Calculated properties

[PBE] TiCdO2S (P4/mmm): density = 4.967 g/cm3, mean NN distance = 2.197 Å, cell parameter a = 3.799 Å, lattice constant c = 5.196 Å, Cd-site bond length averaged over the 4 nearest neighbours = 2.686 Å
[PBEsol] Co6FeMn (P4/mmm) (remark: doubtful): density = 9.265 g/cm3, mean NN distance = 2.441 Å, Co-site bond length averaged over the 12 nearest neighbours = 2.450 Å
[PBE] AlWN2 (Imm2): density = 10.15 g/cm3, mean NN distance = 2.136 Å, cell parameter a = 2.812 Å, b-axis lattice constant = 5.569 Å, lattice constant c = 4.988 Å, Al-site bond length averaged over the 6 nearest neighbours = 2.161 Å
[PBEsol] A15 Nb3Sn (Pm-3n): density = 9.094 g/cm3, mean NN distance = 2.705 Å, cell parameter a = 5.255 Å, Sn-site bond length averaged over the 12 nearest neighbours = 2.938 Å; vs measured: density 8.95 g/cm³ (Cr3Si type), a = 5.287 Å (explosively synthesised, disordered, traces of unreacted elements)
[PBE] cubic LaH3, under uniaxial strain of +0.5% in the [110] direction: density = 5.449 g/cm3, mean NN distance = 2.411 Å, shortest bond length from La to its first coordination sphere = 2.412 Å, longest La–neighbour distance in the first coordination sphere = 2.414 Å, mean transverse normal strain = -0.197 %; vs measured: unstrained LaH3 (Fm-3m): density 5350 kg/m³
[PBEsol] ordered Ge0.5Si0.5C (P3m1), P3m1 configuration, 38% heteroatomic pairs: density = 4.631 g/cm3, mean NN distance = 1.912 Å, cell parameter a = 3.159 Å, lattice constant c = 20.70 Å
[r2SCAN] Ga2ScYN4 (Cm): density = 5.881 g/cm3, mean NN distance = 2.103 Å, cell parameter a = 10.46 Å, b-axis lattice constant = 3.124 Å, lattice constant c = 5.715 Å, conventional-cell β = 95.47 °
[PBEsol] ReFePt4Ga2 (R-3m) (remark: doubtful): density = 16.53 g/cm3, mean NN distance = 2.559 Å, cell parameter a = 4.311 Å, lattice constant c = 21.75 Å, Fe-site bond length averaged over the 8 nearest neighbours = 2.581 Å
[PBEsol] Ca2SeSO2 (R3m): density = 3.327 g/cm3, mean NN distance = 1.976 Å, cell parameter a = 3.979 Å, lattice constant c = 24.37 Å, Ca-site bond length averaged over the 3 nearest neighbours = 2.345 Å
[PBEsol] PbTiO3 (R3m): density = 8.175 g/cm3, mean NN distance = 1.991 Å, cell parameter a = 5.560 Å, lattice constant c = 6.899 Å, Pb-site bond length averaged over the 12 nearest neighbours = 2.807 Å; vs measured: PbTiO3 (macedonite, tetragonal perovskite, P4mm): density 7.82 g/cm³
[r2SCAN] LaFeAl2O6 (P4/mmm) (remark: not the ground state): density = 5.663 g/cm3, mean NN distance = 1.981 Å, cell parameter a = 3.706 Å, lattice constant c = 7.361 Å, Fe-site bond length averaged over the 12 nearest neighbours = 2.578 Å
[PBEsol] PtCo3Si4 (R3): density = 8.762 g/cm3, mean NN distance = 2.343 Å, cell parameter a = 6.350 Å, lattice constant c = 7.883 Å, Pt-site bond length averaged over the 13 nearest neighbours = 2.611 Å
[rev-vdW-DF2] MoNbSSe3 (P3m1): density = 6.186 g/cm3, mean NN distance = 2.532 Å, cell parameter a = 3.339 Å, lattice constant c = 12.73 Å, Mo-site bond length averaged over the 6 nearest neighbours = 2.498 Å
[PBEsol] InMgB2C2 (Pmm2): density = 4.399 g/cm3, mean NN distance = 1.909 Å, cell parameter a = 2.649 Å, b-axis lattice constant = 5.292 Å, lattice constant c = 4.977 Å, In-site bond length averaged over the 12 nearest neighbours = 2.843 Å
[PBEsol] Ni4SiV3 (Pm): density = 7.554 g/cm3, mean NN distance = 2.394 Å, cell parameter a = 4.428 Å, b-axis lattice constant = 4.082 Å, lattice constant c = 5.056 Å, conventional-cell β = 90.81 °
[PBEsol] beta-AlLi (Fd-3m), -1.5% equibiaxial strain in (001): density = 1.811 g/cm3, mean NN distance = 2.724 Å, shortest bond length from Li to its first coordination sphere = 2.724 Å, longest Li–neighbour distance in the first coordination sphere = 2.724 Å, strain perpendicular to the (001) plane = 1.548 %; vs measured: unstrained AlLi (δ, cubic, Fd-3m): density 1.725 g/cm³
[LDA] fcc Ir (Fm-3m): density = 23.20 g/cm3, mean NN distance = 2.690 Å, cell parameter a = 3.804 Å, Ir-site bond length averaged over the 12 nearest neighbours = 2.690 Å; vs measured: density 22.5 g/cm³ (fcc, 293 K), a = 3.83 Å (fcc, 298 K)
[PBEsol] ordered MnSe0.5Te0.5 (R-3m): density = 6.445 g/cm3, mean NN distance = 2.684 Å, cell parameter a = 3.859 Å, lattice constant c = 18.97 Å, Se-site bond length averaged over the 6 nearest neighbours = 2.633 Å
[PBE] SnCu3O (P-4m2): density = 7.165 g/cm3, mean NN distance = 2.276 Å, cell parameter a = 3.767 Å, lattice constant c = 5.315 Å, Cu-site bond length averaged over the 2 nearest neighbours = 2.232 Å
[PBEsol] ZrNbN2 (P-6m2): density = 7.812 g/cm3, mean NN distance = 2.234 Å, cell parameter a = 3.008 Å, lattice constant c = 5.756 Å, Nb-site bond length averaged over the 6 nearest neighbours = 2.213 Å
[PBEsol] CuAu-ordered InGaSb2 (P-4m2): density = 5.628 g/cm3, mean NN distance = 2.707 Å, cell parameter a = 4.468 Å, lattice constant c = 6.326 Å, Sb-site bond length averaged over the 4 nearest neighbours = 2.739 Å
[PBEsol] WN (C2/m): density = 15.37 g/cm3, mean NN distance = 2.065 Å, cell parameter a = 4.084 Å, b-axis lattice constant = 3.924 Å, lattice constant c = 5.447 Å, conventional-cell β = 101.6 °; vs measured: WN (hexagonal, P-6m2): density 15940 kg/m³
[PBE] InBP2 (R3m): density = 4.204 g/cm3, mean NN distance = 2.136 Å, cell parameter a = 3.683 Å, lattice constant c = 18.93 Å, P-site bond distance averaged over the first neighbor shell = 2.143 Å
[PBE] Ta2Nb2TiWN6 (P-6): density = 10.66 g/cm3, mean NN distance = 2.075 Å, cell parameter a = 5.192 Å, lattice constant c = 5.763 Å, Ti-site bond length averaged over the 6 nearest neighbours = 2.140 Å